Computed values

Q: What does RPBE//rev-vdW-DF2 give for CH3CCH(ads) → CH3CC(ads) + H(ads) on the Ru(10-15) surface?
A: The activation energy (Ea) relative to the adsorbed reactant state is 0.14 eV and the saddle-point energy with respect to the gaseous reactant is -2.05 eV.

Task: estimate the r2SCAN+rVV10//rev-vdW-DF2 result for CH3CH(CH3)OH(ads) → CH3C(CH3)OH(ads) + H(ads) on the Mo(110) surface (remark: the same calculation in rev-vdW-DF2 missed its lab check).
Answer: activation energy (Ea) relative to the adsorbed reactant state 0.92 eV and saddle-point energy with respect to the gaseous reactant -0.27 eV

Task: estimate the optB88-vdW//rev-vdW-DF2 result for breakdown of CCHCHCC already adsorbed on rhodium (211) into CCHCHC* and adsorbed C (remark: the same calculation in rev-vdW-DF2 missed its lab check).
Answer: activation energy (Ea) relative to the adsorbed reactant state 1.40 eV